Q: What does r2SCAN+rVV10 give for orthorhombic Cl5CuK2 (Pnma)?
A: The net magnetization is 0.00 μB per atom.

Task: estimate the DFT (r2SCAN) result for rhombohedral Bi3O6Sc (R-3).
Answer: bulk modulus 86 GPa